Crystal, Symmetry, Method, Remark, Magnetic moment per atom [μB per atom]
monoclinic Fe2 Mn5, #12, DFT-r2SCAN, the magnetic order is undecided, 0.00
orthorhombic Ho2 Ni3 Si5, #72, DFT-r2SCAN, 4f moments left out, 0.00
hexagonal Mn2 Mo3 O8, #186, r2SCAN+U, -, 0.00
trigonal Cu5 S4, #156, r2SCAN+rVV10, -, 0.00
cubic ordered LiBa0.5Sr0.5H3, #225, DFT-HSE06, -, 0.00
cubic Cu1 Mg3 Pd1, #198, r2SCAN+rVV10, -, 0.00
tetragonal Au1 Sr4 Zn3, #123, DFT-r2SCAN, -, 0.00
orthorhombic Bi2 O6 Te1, #64, DFT-r2SCAN, -, 0.00
rhombohedral Sb1 Sn5 Te4, #166, r2SCAN+rVV10, -, 0.00
monoclinic Si3 Sr2, #11, DFT-r2SCAN, -, 0.00
orthorhombic Ac2 O5 Ra2, #64, DFT-HSE06, -, 0.00
tetragonal Ag1 In2 Sc1, #123, DFT-PBEsol, -, 0.00